Simulation summary

Calculations on BaRh2GeP (space group I4mm) with r2SCAN+D3(BJ)-ATM+SOC yield a density of states within about 0.2 eV of the Fermi level of 0.378 states/eV per atom.
Calculations on As4 Cu1 Pd1 Sr2 (space group Amm2) with vdW-DF-cx (remark: doubtful) yield a density of states within about 0.2 eV of the Fermi level of 0.382 states/eV per atom.
Calculations on SrCuGe (space group P-6m2) with r2SCAN+D3(BJ)+SOC yield a density of states within about 0.2 eV of the Fermi level of 0.564 states/eV per atom and a mean Fermi velocity of 5.115 10⁵ m/s.
Calculations on the (110) Mg1 Pd1 Rh1 Zn1 surface (space group F-43m) (film thickness 6.4 Å) with MVS yield a density of states within about 0.2 eV of the Fermi level of 0.327 states/eV per atom.
Calculations on Cr1 Ru5 (space group Cm) with GGA-PBEsol yield a density of states within about 0.2 eV of the Fermi level of 0.910 states/eV per atom, a shear modulus (Hill average) of 199.0 GPa, a Young's modulus (Hill average) of 498.3 GPa, a Poisson's ratio (Hill average) of 0.252, a longitudinal speed of sound in a polycrystal of 7.118 km/s and a transverse speed of sound in a polycrystal of 4.099 km/s.
Calculations on LaYCu2 (space group Fm-3m) with GGA-PBEsol yield a density of states within about 0.2 eV of the Fermi level of 0.815 states/eV per atom, a mean Fermi velocity of 3.677 10⁵ m/s, a shear modulus (Hill average) of 25.69 GPa, a Young's modulus (Hill average) of 68.49 GPa, an elastic constant C11 of 100.4 GPa and an elastic constant C12 of 52.47 GPa.
Calculations on the (100) Fe2 Ir1 surface (space group C2/m) (film thickness 4.2 Å) with HISS yield a density of states within about 0.2 eV of the Fermi level of 0.237 states/eV per atom, a spin polarisation near the Fermi level of -11.99 % and a largest spin moment on one atom of 3.402 μB.
Calculations on the (10-10) Hf3 N1 surface (space group R-3c) (film thickness 8.0 Å) with GGA-PBEsol yield a density of states within about 0.2 eV of the Fermi level of 0.797 states/eV per atom.
With mBEEF, we obtain for the (11-20) Ga2 Pd2 Y1 Zn1 surface (space group P-3m1) (film thickness 8.5 Å) (remark: doubtful) a density of states within about 0.2 eV of the Fermi level of 0.447 states/eV per atom.
Calculations on BaRh2In (space group R-3m) with vdW-DF3-opt2 yield a density of states within about 0.2 eV of the Fermi level of 0.771 states/eV per atom and a mean Fermi velocity of 3.519 10⁵ m/s.
With vdW-DF2, we obtain for CeGa2 (space group P6/mmm) a density of states within about 0.2 eV of the Fermi level of 1.734 states/eV per atom, a mean Fermi velocity of 1.202 10⁵ m/s, a spin polarisation near the Fermi level of 64.73 % and a largest spin moment on one atom of 0.720 μB.
Calculations on Se4 Zr3 (space group C2/m) with GGA-PBEsol yield a density of states within about 0.2 eV of the Fermi level of 0.578 states/eV per atom, a shear modulus (Hill average) of 33.33 GPa, a Young's modulus (Hill average) of 87.95 GPa, a Poisson's ratio (Hill average) of 0.319, a longitudinal speed of sound in a polycrystal of 4.435 km/s and a transverse speed of sound in a polycrystal of 2.285 km/s.
Calculations on the (010) surface of MgY3Ir3Zn2 (space group Amm2) (12.2 Å film) with HSE yield a density of states within about 0.2 eV of the Fermi level of 0.322 states/eV per atom.
Calculations on a two-dimensional crystal of Cr2 Pd1 Te6 (space group P-31m) (1-layer) with LDA yield a density of states within about 0.2 eV of the Fermi level of 0.475 states/eV per atom, a spin polarisation near the Fermi level of 61.11 % and a largest spin moment on one atom of 2.668 μB.
Calculations on the (100) Cu1 Hf1 Pd1 Pt1 surface (space group I-4m2) (film thickness 4.0 Å) with SOGGA yield a density of states within about 0.2 eV of the Fermi level of 0.791 states/eV per atom.
Calculations on the (10-10) C1 N2 Nb1 Zr2 surface (space group P-3m1) (film thickness 11.1 Å) with r2SCAN+SOC yield a density of states within about 0.2 eV of the Fermi level of 0.371 states/eV per atom.
With HSE, we obtain for the (10-10) Co2 Hf3 Zn3 surface (space group P-62m) (film thickness 5.8 Å) a density of states within about 0.2 eV of the Fermi level of 0.512 states/eV per atom.
With HISS, we obtain for the (11-20) C1 Hf1 N1 Ta1 surface (space group R-3m) (film thickness 7.9 Å) a density of states within about 0.2 eV of the Fermi level of 0.374 states/eV per atom.
With MS-PBEl, we obtain for Au1 Sr2 (space group Pnnm) a density of states within about 0.2 eV of the Fermi level of 0.594 states/eV per atom.
Calculations on the (110) surface of RhCo (space group P4/mmm) (9.2 Å film) with r²SCAN yield a density of states within about 0.2 eV of the Fermi level of 0.884 states/eV per atom, a spin polarisation near the Fermi level of -59.09 % and a largest spin moment on one atom of 2.282 μB.
Calculations on the (100) Hf2 Nb1 O8 Ti1 surface (space group Cmmm) (film thickness 10.1 Å) with MS-PBEl yield a density of states within about 0.2 eV of the Fermi level of 0.140 states/eV per atom, a spin polarisation near the Fermi level of 99.42 % and a largest spin moment on one atom of 0.895 μB.
With LDA, we obtain for Co3 Mo1 Ni4 (space group I4/mmm) a density of states within about 0.2 eV of the Fermi level of 1.250 states/eV per atom, a spin polarisation near the Fermi level of -36.42 % and a largest spin moment on one atom of 1.638 μB.
Calculations on the (10-10) Rh3 Zn2 Zr1 surface (space group P-3m1) (film thickness 7.5 Å) with HSE yield a density of states within about 0.2 eV of the Fermi level of 0.310 states/eV per atom.
With N12, we obtain for the (110) In1 Ni1 Pd1 Y1 surface (space group F-43m) (film thickness 4.6 Å) a density of states within about 0.2 eV of the Fermi level of 0.531 states/eV per atom.